Calculated properties

With PBEsol ΔSCF on r²SCAN+rVV10 geometries, we obtain for a Si atom (in SiH3; bonded to 3 H, and to O of the surface) of reacted SiH4 (split into SiH3 (on Hf and O) and H (on Hf)) on clean (001) face of HfO2 in the monoclinic phase (coverage 0.95 per nm²) (remark: not checked against measurements; the surface is metastable, as it has a lower form; other products may be lower) a Si 2p3/2 CLS relative to Si coordinated to 4 H in an isolated SiH4 molecule of 0.32 eV.

Calculations on Si incorporated on the N sublattice in w-aluminium nitride (charge +2, spin 3/2, about C3v symmetry, nucleus: Al with 4 N at 1.86 to 1.90 Å, 4.9 Å from the atom with the most spin, mean of 6 alike) with HSE06 yield a ²⁷Al C_Q of -3.64 MHz, a quadrupolar asymmetry parameter η_Q of 0.56, a spin-up minus spin-down electron count in the atom's Voronoi cell of 0.006 electrons, a p-orbital spin population in the atom's PAW sphere of 0.003 electrons and a d contribution to the site's PAW-sphere spin magnetisation of 0.002 electrons.